{"formula": "GaAl5P2As4", "sg": "P3m1", "xc": "r²SCAN", "cell parameter a [angstrom]": 3.966, "cell length c [angstrom]": 19.43}
{"formula": "MgZr4N5", "sg": "I4/m", "case": "H(N) (next to 2 Mg and 4 Zr), 1 in 15", "xc": "GGA-PBEsol", "ΔE_sub [eV]": 3.25}